First-principles data

Crystal	System	Method	Remark	Result
In-Zn-O in the amorphous phase (In:Zn at. ratio 1:2)	Zn atom (bonded to 4 O at 1.99 to 2.04 Å) (the lower in coupling of 2 such), non-defective cell, melt-quench realization 5	LAK on r²SCAN geometries	such values missed their lab check; a learned potential made the glass; the sign means little, as η is near 1	C_Q(⁶⁷Zn) -16.7 MHz
sapphire (aluminum oxide)	N atom occupying an O lattice site, M_tot = 0 μ_B at q = +3, M_tot = 1 μ_B at q = +2	hybrid DFT (HSE06)	it has rearranged away from the named sites	charge-state transition level (3+/2+) referenced to the VBM 0.99 eV; charge-state transition level (3+/2+) under the CBM 7.12 eV